Cd₄SSe₂Te in P3m1, -1% biaxial strain parallel to (0001) | PBEsol | average volume per atom: 28.5 Å^3/atom